Simulation summary

We ran PBEsol + defect scattering theory on interstitial O in Al3Ta in I4/mmm (D022 structure) (remark: not checked against measurements; only the initial slope, as a whole at.% may add far less; spin-orbit coupling would change it; another form has nearly the same energy) and found that its residual resistivity in the dilute limit (averaged over directions) is 16.6 μΩ cm per at.%. We ran ωB97X-D3(BJ) on Ru(CH<sub>2</sub>CHCHCH<sub>2</sub>)(CO)<sub>2</sub> + NH<sub>3</sub> → RuH(CH<sub>2</sub>CHCHCH<sub>2</sub>)(NH<sub>2</sub>)(CO)<sub>2</sub> (gas phase, oxidative addition) (remark: a species has a lower, rearranged form) and found that its N-H distance (broken bond, in the product) is 2.51 Å, its N-H Mayer bond order (broken bond, in the product) is 0.00, its Ru-N distance (new bond in the product) is 2.14 Å, its Ru-N Mayer bond order (new bond in the product) is 0.73, its Ru-H distance (new bond in the product) is 1.58 Å and its Ru-H Mayer bond order (new bond in the product) is 0.87. We ran optB88-vdW//r2SCAN+rVV10 on SiHCl3 adsorbed on amorphous SiO<sub>2</sub> dried to 1.4 free OH per nm², with strained Si atoms exposed (A = 1.45 nm² per cell) (remark: not checked against measurements; one patch of a glass that a learned potential made; the slab has a lower form) and found that its molecular adsorption energy (negative if bound) is -0.74 eV. We ran HSE06 on B on Hf's site in monoclinic HfO2 in P21/c (net spin 2 μB at charge +1 and 1 μB at charge 0) (remark: it has rearranged away from the named sites; the same atoms are lower as another defect) and found that its mass-weighted displacement ΔQ between the charge states (+1/0) is 3.35 amu^½ Å and its largest displacement of an atom between the charge states (+1/0) is 0.14 Å.